First-principles data

Compound  Symmetry  Case  Functional  Remark  Formation enthalpy [eV]
rock-salt BaTe  Fm$\bar{3}$m, No. 225  neutral interstitial H, 32-atom cell, Te-rich  GGA-PBE  doubtful: it includes the strain energy of another functional's geometry  1.47